Calculated properties

[r2SCAN+rVV10] Pt(111) on Li2SiO3(100) (lithium metasilicate structure): interface spacing = 2.47 angstrom
[r2SCAN+rVV10] Cd(0001) on CdF2(111) (fluorite structure): interface spacing = 2.57 angstrom
[r2SCAN+rVV10] Cu(001)/ZnWO4(010) interface: interface spacing = 1.95 angstrom
[r2SCAN+rVV10] Au(111)/Si2N2O(010) interface: interface spacing = 2.08 angstrom
[r2SCAN+rVV10] CuAu(101)/CaTiO3(100) interface: interface spacing = 2.22 angstrom
[r2SCAN+rVV10] W(110)/HfC(110) interface: interface spacing = 1.75 angstrom
[r2SCAN+rVV10] Re(0001)/Li-terminated LiAlO2(101) interface: interface spacing = 2.21 angstrom
[r2SCAN+rVV10] Rh(001)/NaCl(110) interface: interface spacing = 2.43 angstrom
[r2SCAN+rVV10] Ru(0001)/OsO2(110) interface: interface spacing = 1.56 angstrom
[r2SCAN+rVV10] Pt(001)/Ti-terminated Ti2AlN(0001) interface: interface spacing = 2.00 angstrom
[r2SCAN+rVV10] TiAl(101)/PdCoO2(01−12) interface: interface spacing = 1.46 angstrom
[r2SCAN+rVV10] Pt(111)/B-terminated TiB2(0001) interface: interface spacing = 2.05 angstrom
[r2SCAN+rVV10] Tl(0001)/baddeleyite-type HfO2(−111) interface: interface spacing = 2.25 angstrom
[r2SCAN+rVV10] Tl(0001)/AlF3(10−10) interface: interface spacing = 2.63 angstrom
[r2SCAN+rVV10] Ga(010)/zinc blende-type BN(110) interface: interface spacing = 1.81 angstrom
[r2SCAN+rVV10] Fe(110) on BaO-ended BaTiO3(001) (cubic perovskite structure): interface spacing = 2.41 angstrom
[r2SCAN+rVV10] Nb(110)/LaScO3(100) interface: interface spacing = 1.51 angstrom
[r2SCAN+rVV10] Pd(001) on Si3N4(0001) (β-silicon nitride structure): interface spacing = 1.39 angstrom
[r2SCAN+rVV10] Cu(001)/Mg2SiO4(100) interface: interface spacing = 2.10 angstrom
[r2SCAN+rVV10] Ag(111)/LiYF4(112) interface: interface spacing = 2.43 angstrom
[r2SCAN+rVV10] W(110) on Sr-ended SrZrO3(101) (orthorhombic perovskite structure): interface spacing = 2.34 angstrom
[r2SCAN+rVV10] Cu(111)/CaO(110) interface: interface spacing = 2.30 angstrom
[r2SCAN+rVV10] Ga(010) on IrO2(110) (rutile structure): interface spacing = 1.28 angstrom
[r2SCAN+rVV10] Zn(0001)/zinc blende-type SiC(110) interface: interface spacing = 2.25 angstrom